Calculated properties

crystal; case; theory; remark; ¹⁷⁷Hf isotropic hyperfine parameter a_iso [MHz]; b(¹⁷⁷Hf) in A∥ = a + 2b [MHz]
baddeleyite-type HfO₂; substitutional magnesium impurity at the hafnium site, charge -1, spin 1/2, about C1 symmetry, nucleus: Hf with 7 O at 2.03 to 2.22 Å, 2.16 Å from the atom with the most spin; DD-PBE0 on HSE06 geometries; "this charge is never the stable one; the isotropic part lacks core polarization"; -19.0; -0.84